Computed values

α-cristobalite SiO$_2$(101) surface with 2.4 OSi(CH3)3 and 2.4 OH groups per nm², O atom (in a molecule with no bond to the surface; bonded to H and C; donating an H bond to O) of intact adsorbed acetic acid, θ = 0.61 nm⁻²; r2SCAN ΔSCF on r2SCAN+rVV10 geometries (remark: not checked against measurements; one of several forms of this termination; at best metastable, as a reacted form is lower); core-level O 1s binding-energy shift (relative to O bonded to H and C in gaseous AcOH) -1.56 eV; initial-state part of the O 1s shift (relative to O bonded to H and C in gaseous AcOH) -0.29 eV; final-state (screening) part of the O 1s shift (relative to O bonded to H and C in gaseous AcOH) -1.27 eV
amorphous In-Ga-Zn-O (In:Ga:Zn = 3:1:1), O atom (neighbours Ga at 1.85 Å (which has 4 O), In at 2.15 Å (6 O), In at 2.18 Å (6 O); 3.21 Å from the defect) at an O vacancy (charge 0; the missing O was bonded to 2 In and 1 Ga; nearest metals Ga at 1.6 Å, In at 1.9 Å, In at 2.6 Å, In at 3.5 Å and In at 3.7 Å); HSE06 ΔSCF on r2SCAN geometries (remark: not checked against measurements; a learned potential made the glass; it may ionize in a larger cell); core-level O 1s binding-energy shift (relative to its element's mean in the defect-free film) 0.51 eV
amorphous In-Ga-Zn oxide (In:Ga:Zn = 1:3:2), O atom (neighbours Ga at 1.83 Å (which has 4 O), Zn at 1.92 Å (4 O), Zn at 1.92 Å (4 O); 3.5 Å from the defect) at an O vacancy (charge 0; the missing O was bonded to 2 In and 1 Ga; nearest metals Ga at 1.6 Å, In at 1.7 Å, In at 2.2 Å, Zn at 2.7 Å and Ga at 2.7 Å); HSE06 ΔSCF on r2SCAN geometries (remark: not checked against measurements; a learned potential made the glass); core-level O 1s binding-energy shift (relative to its element's mean in the defect-free film) -0.35 eV
bixbyite In$_2$O$_3$ in Ia$\bar{3}$, nearest-neighbor $\mathrm{F_{i}}$–$\mathrm{H_{i}}$ pair, charge 0, atom: O with 1 H at 0.98 Å, 3 In at 2.13 to 2.25 Å, 1 F at 2.51 Å and 2 O at 2.64 to 2.65 Å, 1.0 Å from the defect; PBEsol ΔSCF on r2SCAN geometries (remark: such values missed their lab check); core-level O 1s binding-energy shift (relative to the perfect crystal) 1.37 eV
(OH + H)/Si(100)-(2×1) (one pair per dimer, all OH on one side of the row), O atom (in a molecule with no bond to the surface; bonded to C; accepting an H bond from O) of intact adsorbed acetic acid, θ = 0.85 nm⁻²; r2SCAN ΔSCF on r2SCAN+rVV10 geometries (remark: not checked against measurements; at best metastable, as a reacted form is lower); core-level O 1s binding-energy shift (relative to O bonded to C in gaseous AcOH) -1.55 eV; initial-state part of the O 1s shift (relative to O bonded to C in gaseous AcOH) 0.18 eV; final-state (screening) part of the O 1s shift (relative to O bonded to C in gaseous AcOH) -1.73 eV
melt-quenched amorphous InGaZnO$_4$ (quench rate 270 K/ps), O atom (neighbours Ga at 1.83 Å (which has 4 O), Zn at 1.83 Å (3 O), Zn at 1.94 Å (4 O); 2.72 Å from the defect) at an O vacancy holding one H (charge -1; as H on metal; the missing O was bonded to 1 In, 1 Ga and 2 Zn; nearest metals Ga at 1.9 Å, Zn at 2.4 Å, Zn at 2.5 Å, In at 2.9 Å and Ga at 3.4 Å); LAK ΔSCF on r2SCAN geometries (remark: not checked against measurements; a learned potential made the glass; it may ionize in a larger cell; metals trap two of the electrons, and in HSE06 such forms are almost never as stable as charge +1; without the cell's charged background, about 0.2 eV higher per unit of positive charge); core-level O 1s binding-energy shift (relative to its element's mean in the defect-free film) 0.41 eV
amorphous In-Ga-Zn-O (In:Ga:Zn = 5:1:6), O atom (neighbours Ga at 1.89 Å (which has 4 O), Zn at 2.04 Å (4 O), In at 2.13 Å (6 O), In at 2.44 Å (6 O)), non-defective cell, melt-quench realization 1; HSE06 ΔSCF on r2SCAN geometries (remark: not checked against measurements; a learned potential made the glass); core-level O 1s binding-energy shift (relative to its element's mean in the defect-free film) 0.48 eV
amorphous In-Ga-Zn-O (In:Ga:Zn = 3:1:2), O atom (neighbours Ga at 1.90 Å (which has 5 O), In at 2.04 Å (5 O), In at 2.20 Å (6 O)), non-defective cell, melt-quench realization 2; LAK ΔSCF on r2SCAN geometries (remark: not checked against measurements; a learned potential made the glass); core-level O 1s binding-energy shift (relative to its element's mean in the defect-free film) -0.15 eV
a-InGaO (In:Ga = 1:2), O atom (neighbours Ga at 1.86 Å (which has 4 O), Ga at 1.91 Å (4 O), In at 2.16 Å (5 O)), non-defective cell, melt-quench realization 1; HSE06 ΔSCF on r2SCAN geometries (remark: not checked against measurements; a learned potential made the glass); core-level O 1s binding-energy shift (relative to its element's mean in the defect-free film) 0.48 eV
alpha-Al2O3 in R-3c, interstitial O, charge 0, atom: O with 1 O at 1.47 Å and 2 Al at 1.84 to 1.92 Å, part of the defect; PBEsol ΔSCF on r2SCAN geometries (remark: such values missed their lab check); core-level O 1s binding-energy shift (relative to the perfect crystal) 1.36 eV
amorphous Al$_2$O$_3$ on an amorphous InGaZn$_4$O$_7$ substrate, O atom (bonded to 1 Si at 1.65 Å, 1 Ga at 1.90 Å and 1 Zn at 2.17 Å; bonded to the added Si; 3.9 Å into the amorphous InGaZn4O7 from the interface) at Si on Zn's site with added H (charge +1; 2.6 Å into the amorphous InGaZn4O7 from the interface) in a stack; PBEsol ΔSCF on HSE06 geometries (remark: atoms' shifts narrowly missed their lab check; one small model of the interface; includes a wider rearrangement of the stack); core-level O 1s binding-energy shift (relative to the same atom without the defect) 1.90 eV; initial-state part of the O 1s shift (relative to the same atom without the defect) 1.40 eV; final-state (screening) part of the O 1s shift (relative to the same atom without the defect) 0.50 eV
monoclinic ZrO2 in P21/c, interstitial O, charge 0, on the O site with 3 Zr at 2.05 to 2.16 Å, atom: O with 1 O at 1.48 Å and 3 Zr at 2.17 to 2.30 Å, bonded to the defect's own O; PBEsol ΔSCF on r2SCAN geometries (remark: such values missed their lab check); core-level O 1s binding-energy shift (relative to the same site in the perfect crystal) 2.61 eV; core-level O 1s binding-energy shift (relative to the mean over O's sites in the perfect crystal) 2.39 eV
Si$_4$O$_5$N$_2$-covered Si(001), O atom (bonded to 2 Si at 1.68 Å with an angle of 145°; 3.7 Å from the defect's centre; 2.7 Å into the amorphous Si4O5N2 from the interface) at interstitial H (charge +1; 4.9 Å into the amorphous Si4O5N2 from the interface) in a stack; HSE06 ΔSCF (remark: atoms' shifts narrowly missed their lab check; one small model of the interface); core-level O 1s binding-energy shift (relative to the mean line inside the amorphous Si4O5N2 without the defect) 0.65 eV
model structure 2 for the SiO$_2$-on-Si(001) system, O atom (bonded to 2 Si at 1.61 to 1.62 Å with an angle of 124°; 5.0 Å into the amorphous SiO2 from the interface) in a stack; HSE06 ΔSCF (remark: atoms' shifts narrowly missed their lab check; one small model of the interface); core-level O 1s binding-energy shift (relative to the mean line inside the amorphous SiO2) -0.04 eV
C-type Sc$_2$O$_3$, $\mathrm{V_{O}}$, charge +2, atom: O with 4 Sc at 2.00 to 2.34 Å, 2.7 Å from the defect; PBEsol ΔSCF on r2SCAN geometries (remark: such values missed their lab check); core-level O 1s binding-energy shift (relative to the perfect crystal) 0.66 eV
amorphous In-Zn oxide (In:Zn = 2:1), O atom (of a hydroxyl; neighbours Zn at 2.02 Å (which has 4 O), Zn at 2.13 Å (5 O), In at 2.24 Å (6 O); H at 0.982 Å; 0.98 Å from the defect) at interstitial H (charge +1; as a hydroxyl; nearest metals Zn at 2.3 Å, In at 2.6 Å, In at 2.6 Å, Zn at 2.6 Å and In at 2.9 Å); r2SCAN ΔSCF (remark: a learned potential made the glass; without the cell's charged background, about 0.2 eV higher per unit of positive charge); core-level O 1s binding-energy shift (relative to its element's mean in the defect-free film) 1.66 eV
monoclinic HfO2(001) on amorphous SiO2, O atom (bonded to 2 Si at 1.63 Å with an angle of 135°; 4.0 Å from the defect's centre; 4.5 Å into the amorphous SiO2 from the interface) at interstitial H (charge +1; 6.7 Å into the amorphous SiO2 from the interface) in a stack; PBEsol ΔSCF on HSE06 geometries (remark: atoms' shifts narrowly missed their lab check; one small model of the interface; includes this model's interface dipole); core-level O 1s binding-energy shift (relative to the mean line inside the monoclinic HfO2 without the defect) 2.65 eV; initial-state part of the O 1s shift (relative to the mean line inside the monoclinic HfO2 without the defect) 1.03 eV; final-state (screening) part of the O 1s shift (relative to the mean line inside the monoclinic HfO2 without the defect) 1.62 eV
clean (101) face of TiO$_2$ in the anatase structure, O atom (in ClMoO2; bonded to Mo, and to Ti of the surface) of the adsorbed product of the step MoO2Cl2 → MoO2Cl* + Cl*, θ = 0.86 nm⁻²; r2SCAN ΔSCF on r2SCAN+rVV10 geometries (remark: not checked against measurements; the product may have lower forms); core-level O 1s binding-energy shift (relative to O bonded to Mo in gaseous MoO2Cl2) -1.89 eV; initial-state part of the O 1s shift (relative to O bonded to Mo in gaseous MoO2Cl2) -0.38 eV; final-state (screening) part of the O 1s shift (relative to O bonded to Mo in gaseous MoO2Cl2) -1.51 eV
clean (010) face of orthorhombic NiSi (Pnma, shortest axis b), O atom (in CO; bonded to C) of reacted Ni(CO)4 (split into C3NiO3 (on Ni and Si) and CO (on Ni)), θ = 0.89 nm⁻²; RPBE ΔSCF on r2SCAN+rVV10 geometries (remark: not checked against measurements; the thin slab distorts; the surface is metastable, as it has a lower form; other products may be lower); core-level O 1s binding-energy shift (relative to O bonded to C in gaseous Ni(CO)4, after adding the adsorbate-free surface's work function) -2.83 eV
amorphous In-Ga oxide (In:Ga = 3:1), O atom (neighbours Ga at 1.86 Å (which has 4 O), Ga at 1.88 Å (4 O), In at 2.43 Å (6 O)), defect-free, quenched sample 2; HSE06 ΔSCF on r2SCAN geometries (remark: not checked against measurements; a learned potential made the glass); core-level O 1s binding-energy shift (relative to its element's mean in the defect-free film) 0.26 eV
amorphous In-Ga-Zn-O (In:Ga:Zn = 4:2:3), O atom (neighbours Zn at 1.87 Å (which has 4 O), In at 2.04 Å (5 O), In at 2.12 Å (5 O)), non-defective cell, melt-quench realization 6; LAK ΔSCF on r2SCAN geometries (remark: not checked against measurements; a learned potential made the glass); core-level O 1s binding-energy shift (relative to its element's mean in the defect-free film) -0.36 eV
half-monolayer (2×1) phase of O in triply coordinated sites on Mo(110), O atom (in O4Ru; bonded to Ru, and to 3 Mo of the surface; one of 2 alike) of reacted RuO4 (split into O3Ru (on Mo) and O (on Mo)), θ = 0.89 nm⁻²; PBEsol ΔSCF on r2SCAN+rVV10 geometries (remark: not checked against measurements; other products may be lower); core-level O 1s binding-energy shift (relative to O bonded to Ru in gaseous RuO4, after adding the adsorbate-free surface's work function) -3.80 eV
TiN(001)/a-HfO$_2$/TiN(001) stack with 5.2 extra O atoms per nm², added O atom (bonded to 2 Ti at 1.87 to 1.90 Å and 1 Hf at 2.09 Å; 1.5 Å into the amorphous HfO2 from the electrode's outer plane) at interstitial O (1.5 Å into the amorphous HfO2 from the electrode's outer plane) in a stack; LAK ΔSCF on r2SCAN geometries (remark: atoms' shifts narrowly missed their lab check; one small model of the interface; the stack has a lower, rebuilt form; includes a wider rearrangement of the stack; atoms move off their sites; the shift's zero is unsure by a few tenths of an eV); core-level O 1s binding-energy shift (relative to the mean line 3 to 5.5 Å from the metal in the amorphous HfO2 without the defect) -0.37 eV
a-GaZnO (Ga:Zn = 1:1), O atom (neighbours Ga at 1.84 Å (which has 4 O), Ga at 1.86 Å (4 O), Ga at 1.94 Å (3 O); 3.18 Å from the defect) at an O vacancy (charge 0; the missing O was bonded to 2 Ga and 1 Zn; nearest metals Zn at 1.6 Å, Ga at 1.6 Å, Ga at 2.7 Å, Zn at 3.7 Å and Ga at 3.7 Å); r2SCAN ΔSCF (remark: not checked against measurements; a learned potential made the glass); core-level O 1s binding-energy shift (relative to its element's mean in the defect-free film) -0.10 eV